Computed values

TaI4 surface species on an Al3Ta(110) slab with aluminum termination was studied in optB88-vdW//rev-vdW-DF2 (remark: the same calculation in rev-vdW-DF2 missed its lab check on binding energies), where its harmonic ΔG_ads at 200 °C, 10 Pa equals -2.05 eV, its harmonic ΔG_ads at 300 °C, 10 Pa equals -1.77 eV and its harmonic ΔG_ads at 400 °C, 10 Pa equals -1.48 eV.
Within rev-vdW-DF2, cyclo-[CH(SiH3)CHCHCHCH] on Si-terminated Mo3Si(110) (remark: this method missed its lab check on binding energies) is found to have a harmonic ΔG_ads at 200 °C, 10 Pa of -0.57 eV, a harmonic ΔG_ads at 300 °C, 10 Pa of -0.25 eV and a harmonic ΔG_ads at 400 °C, 10 Pa of 0.05 eV.
Within rev-vdW-DF2, adsorbed MoF3 on β-phase Mo2N(001) with a mixed Mo–N termination (remark: this method missed its lab check on binding energies) is found to have a harmonic ΔG_ads at 200 °C, 10 Pa of -3.31 eV, a harmonic ΔG_ads at 300 °C, 10 Pa of -3.01 eV and a harmonic ΔG_ads at 400 °C, 10 Pa of -2.72 eV.
Within r²SCAN+rVV10//rev-vdW-DF2, CH3C(CH2)NH2 on the Al-terminated (001) surface of θ-phase CuAl2 (remark: the same calculation in rev-vdW-DF2 missed its lab check on binding energies) is found to have a harmonic ΔG_ads at 200 °C, 10 Pa of -0.65 eV, a harmonic ΔG_ads at 300 °C, 10 Pa of -0.36 eV and a harmonic ΔG_ads at 400 °C, 10 Pa of -0.06 eV.
atomic F adsorbed on Mo(110) was studied in rev-vdW-DF2 (remark: this method missed its lab check on binding energies), where its harmonic ΔG_ads at 200 °C, 10 Pa equals -4.17 eV, its harmonic ΔG_ads at 300 °C, 10 Pa equals -3.96 eV and its harmonic ΔG_ads at 400 °C, 10 Pa equals -3.75 eV.
adsorbed CH4 on the Si-terminated (011) facet of PtSi (axes chosen so that b < a < c) was studied in rev-vdW-DF2 (remark: this method missed its lab check on binding energies), where its harmonic ΔG_ads at 200 °C, 10 Pa equals 0.68 eV, its harmonic ΔG_ads at 300 °C, 10 Pa equals 0.84 eV and its harmonic ΔG_ads at 400 °C, 10 Pa equals 0.99 eV.
Within rev-vdW-DF2, Al/Co-terminated CoAl(110) with adsorbed CH3C(NH)NH2 (remark: this method missed its lab check on binding energies) is found to have a harmonic ΔG_ads at 200 °C, 10 Pa of -0.29 eV, a harmonic ΔG_ads at 300 °C, 10 Pa of 0.01 eV and a harmonic ΔG_ads at 400 °C, 10 Pa of 0.31 eV.
Within optB88-vdW//rev-vdW-DF2, cyclo[CH(SiI3)CHCHCHCH] adsorbed on Ni/Si-terminated NiSi(010) (axes b < a < c) (remark: the same calculation in rev-vdW-DF2 missed its lab check on binding energies) is found to have a harmonic ΔG_ads at 200 °C, 10 Pa of -0.90 eV, a harmonic ΔG_ads at 300 °C, 10 Pa of -0.56 eV and a harmonic ΔG_ads at 400 °C, 10 Pa of -0.23 eV.
Al(CH3CH(CH2)CH3)2I adsorbed on Al/Sc-terminated Al3Sc(111) was studied in optB88-vdW//rev-vdW-DF2 (remark: the same calculation in rev-vdW-DF2 missed its lab check on binding energies; an adsorbate has partly split; some starts fell apart, so it may be short-lived), where its harmonic ΔG_ads at 200 °C, 10 Pa equals -0.65 eV, its harmonic ΔG_ads at 300 °C, 10 Pa equals -0.35 eV and its harmonic ΔG_ads at 400 °C, 10 Pa equals -0.05 eV.
Within r²SCAN+rVV10//rev-vdW-DF2, TiF3 adsorbed on Si-terminated C54-TiSi2(111) (remark: the same calculation in rev-vdW-DF2 missed its lab check on binding energies) is found to have a harmonic ΔG_ads at 200 °C, 10 Pa of -0.52 eV, a harmonic ΔG_ads at 300 °C, 10 Pa of -0.27 eV and a harmonic ΔG_ads at 400 °C, 10 Pa of -0.03 eV.
Ir(EtCp)(chd) adsorbed on Ir(211) (chd: 1,3-cyclohexadiene) was studied in optB88-vdW//rev-vdW-DF2 (remark: the same calculation in rev-vdW-DF2 missed its lab check on binding energies), where its harmonic ΔG_ads at 200 °C, 10 Pa equals -3.39 eV, its harmonic ΔG_ads at 300 °C, 10 Pa equals -3.07 eV and its harmonic ΔG_ads at 400 °C, 10 Pa equals -2.76 eV.
Al(N(CH3)2)2Br/γ-TiAl(110) (Al-terminated) was studied in rev-vdW-DF2 (remark: this method missed its lab check on binding energies), where its harmonic ΔG_ads at 200 °C, 10 Pa equals -1.27 eV, its harmonic ΔG_ads at 300 °C, 10 Pa equals -0.95 eV and its harmonic ΔG_ads at 400 °C, 10 Pa equals -0.64 eV.
the N2 adsorbate on a Mo/Si-terminated (110) slab of tetragonal MoSi2 was studied in RPBE//rev-vdW-DF2 (remark: the same calculation in rev-vdW-DF2 missed its lab check on binding energies), where its harmonic ΔG_ads at 200 °C, 10 Pa equals 0.54 eV, its harmonic ΔG_ads at 300 °C, 10 Pa equals 0.76 eV and its harmonic ΔG_ads at 400 °C, 10 Pa equals 0.98 eV.
Within RPBE//rev-vdW-DF2, Al/Ni-terminated NiAl(110) with adsorbed AlH2(CH3) (remark: the same calculation in rev-vdW-DF2 missed its lab check on binding energies) is found to have a harmonic ΔG_ads at 200 °C, 10 Pa of -0.27 eV, a harmonic ΔG_ads at 300 °C, 10 Pa of 0.00 eV and a harmonic ΔG_ads at 400 °C, 10 Pa of 0.26 eV.
Within r²SCAN+rVV10//rev-vdW-DF2, single-atom I adsorbate on the Ni(111) facet (remark: the same calculation in rev-vdW-DF2 missed its lab check on binding energies) is found to have a harmonic ΔG_ads at 200 °C, 10 Pa of -2.41 eV, a harmonic ΔG_ads at 300 °C, 10 Pa of -2.21 eV and a harmonic ΔG_ads at 400 °C, 10 Pa of -2.00 eV.
CO2 surface species on a TaSi2(10-12) slab with silicon termination was studied in optB88-vdW//rev-vdW-DF2 (remark: the same calculation in rev-vdW-DF2 missed its lab check on binding energies; the surface itself rearranges; some starts fell apart, so it may be short-lived), where its harmonic ΔG_ads at 200 °C, 10 Pa equals 0.50 eV, its harmonic ΔG_ads at 300 °C, 10 Pa equals 0.75 eV and its harmonic ΔG_ads at 400 °C, 10 Pa equals 1.01 eV.
Ru(EtCp)(dmpd) adsorbed on Ru(0001) (dmpd: 2,4-dimethylpentadienyl) was studied in r²SCAN+rVV10//rev-vdW-DF2 (remark: the same calculation in rev-vdW-DF2 missed its lab check on binding energies; an adsorbed state has a lower form, perhaps behind a barrier), where its harmonic ΔG_ads at 200 °C, 10 Pa equals -0.67 eV, its harmonic ΔG_ads at 300 °C, 10 Pa equals -0.39 eV and its harmonic ΔG_ads at 400 °C, 10 Pa equals -0.12 eV.
WH2Cp2 adsorbed on W(110) was studied in rev-vdW-DF2 (remark: this method missed its lab check on binding energies; some starts fell apart, so it may be short-lived), where its harmonic ΔG_ads at 200 °C, 10 Pa equals -3.74 eV, its harmonic ΔG_ads at 300 °C, 10 Pa equals -3.45 eV and its harmonic ΔG_ads at 400 °C, 10 Pa equals -3.17 eV.
Within rev-vdW-DF2, CH3CHNCH3 on Si-terminated MnP-type RhSi(011), axes b < a < c (remark: this method missed its lab check on binding energies) is found to have a harmonic ΔG_ads at 200 °C, 10 Pa of -0.27 eV, a harmonic ΔG_ads at 300 °C, 10 Pa of -0.01 eV and a harmonic ΔG_ads at 400 °C, 10 Pa of 0.24 eV.
Within rev-vdW-DF2, SiCl3OC(CH3)(CHC(CH3)(O)) adsorbed on Co/Si-terminated CoSi2(110) (remark: this method missed its lab check on binding energies; a lower, chelated state may have been missed) is found to have a harmonic ΔG_ads at 200 °C, 10 Pa of -0.28 eV, a harmonic ΔG_ads at 300 °C, 10 Pa of 0.05 eV and a harmonic ΔG_ads at 400 °C, 10 Pa of 0.37 eV.
Within optB88-vdW//rev-vdW-DF2, AlF3_ads on rhodium (211) (remark: the same calculation in rev-vdW-DF2 missed its lab check on binding energies) is found to have a harmonic ΔG_ads at 200 °C, 10 Pa of -0.55 eV, a harmonic ΔG_ads at 300 °C, 10 Pa of -0.32 eV and a harmonic ΔG_ads at 400 °C, 10 Pa of -0.08 eV.
C2H2_ads on cobalt (0001) was studied in r²SCAN+rVV10//rev-vdW-DF2 (remark: the same calculation in rev-vdW-DF2 missed its lab check on binding energies), where its harmonic ΔG_ads at 200 °C, 10 Pa equals -1.89 eV, its harmonic ΔG_ads at 300 °C, 10 Pa equals -1.63 eV and its harmonic ΔG_ads at 400 °C, 10 Pa equals -1.38 eV.
adsorbed CH3OH on Si-terminated tetragonal WSi2(112) was studied in optB88-vdW//rev-vdW-DF2 (remark: the same calculation in rev-vdW-DF2 missed its lab check on binding energies), where its harmonic ΔG_ads at 200 °C, 10 Pa equals 0.48 eV, its harmonic ΔG_ads at 300 °C, 10 Pa equals 0.72 eV and its harmonic ΔG_ads at 400 °C, 10 Pa equals 0.95 eV.
CuCl_ads on copper (111) was studied in optB88-vdW//rev-vdW-DF2 (remark: the same calculation in rev-vdW-DF2 missed its lab check on binding energies), where its harmonic ΔG_ads at 200 °C, 10 Pa equals -1.29 eV, its harmonic ΔG_ads at 300 °C, 10 Pa equals -1.06 eV and its harmonic ΔG_ads at 400 °C, 10 Pa equals -0.83 eV.